{"formula": "Nb2Fe3Ge", "sg": "P63/mmc", "xc": "r2SCAN", "Fe–Fe nearest-neighbor distance [Å]": 2.36, "nearest-neighbour Fe–Ge distance [Å]": 2.50, "nearest-neighbour Nb–Ge distance [Å]": 2.85}
{"formula": "LiPSeS₂", "sg": "No. 12", "xc": "r2SCAN", "nearest-neighbour P–S distance [Å]": 1.98, "nearest-neighbour P–Se distance [Å]": 2.30, "nearest-neighbour Li–S distance [Å]": 2.57}
{"formula": "Bi2NiGaO6", "sg": "R3", "xc": "r2SCAN+U", "nearest-neighbour Ga–O distance [Å]": 1.93, "nearest-neighbour Ni–O distance [Å]": 2.05, "nearest-neighbour Bi–O distance [Å]": 2.26}
{"formula": "rubidium scandium selenide RbScSe₄", "sg": "No. 125", "xc": "r2SCAN+rVV10", "Se–Se nearest-neighbor distance [Å]": 2.40, "nearest-neighbour Sc–Se distance [Å]": 2.85, "nearest-neighbour Rb–Se distance [Å]": 3.49}
{"formula": "Y₂TaPd₉ intermetallic", "sg": "No. 123", "xc": "r2SCAN", "Pd–Pd nearest-neighbor distance [Å]": 2.74, "nearest-neighbour Ta–Pd distance [Å]": 2.74, "nearest-neighbour Y–Pd distance [Å]": 2.85}
{"formula": "Pa₂N₃H", "sg": "No. 12", "xc": "r2SCAN", "nearest-neighbour Pa–N distance [Å]": 2.23, "nearest-neighbour Pa–H distance [Å]": 2.40}
{"formula": "AcCd₅ intermetallic", "sg": "No. 191", "xc": "r2SCAN", "Cd–Cd nearest-neighbor distance [Å]": 2.95, "nearest-neighbour Ac–Cd distance [Å]": 3.49}
{"formula": "zirconium manganese carbide ZrMn₂C₂", "sg": "No. 164", "xc": "r2SCAN", "nearest-neighbour Mn–C distance [Å]": 1.99, "nearest-neighbour Zr–C distance [Å]": 2.45}
{"formula": "La₂Au₄ZnSn intermetallic", "sg": "No. 164", "xc": "r2SCAN", "nearest-neighbour Au–Zn distance [Å]": 2.81, "nearest-neighbour Au–Sn distance [Å]": 2.91, "nearest-neighbour La–Au distance [Å]": 3.06}
{"formula": "lithium titanium chloride Li₂TiCl₆", "sg": "No. 148", "xc": "r2SCAN+rVV10", "nearest-neighbour Ti–Cl distance [Å]": 2.35, "nearest-neighbour Li–Cl distance [Å]": 2.52}
{"formula": "TiZnIn", "sg": "P63/mmc", "xc": "r2SCAN", "nearest-neighbour Zn–In distance [Å]": 2.60, "nearest-neighbour Ti–Zn distance [Å]": 3.00}
{"formula": "holmium copper antimonide HoCuSb₂", "sg": "No. 129", "xc": "r2SCAN", "nearest-neighbour Cu–Sb distance [Å]": 2.65, "Sb–Sb nearest-neighbor distance [Å]": 3.00, "nearest-neighbour Ho–Sb distance [Å]": 3.14}
{"formula": "Tl₂NbOF₅", "sg": "No. 107", "xc": "r2SCAN+rVV10", "nearest-neighbour Nb–O distance [Å]": 1.77, "nearest-neighbour Nb–F distance [Å]": 1.94, "nearest-neighbour Tl–F distance [Å]": 2.90}
{"formula": "La₂YIr₂ intermetallic", "sg": "No. 127", "xc": "r2SCAN", "nearest-neighbour La–Ir distance [Å]": 2.96, "nearest-neighbour Y–Ir distance [Å]": 2.97}
{"formula": "NiIr₅ intermetallic", "sg": "No. 65", "xc": "r2SCAN", "Ir–Ir nearest-neighbor distance [Å]": 2.66, "nearest-neighbour Ni–Ir distance [Å]": 2.66}
{"formula": "ScMg₃Pd₂ intermetallic", "sg": "No. 26", "xc": "r2SCAN", "nearest-neighbour Mg–Pd distance [Å]": 2.64, "nearest-neighbour Sc–Pd distance [Å]": 2.79}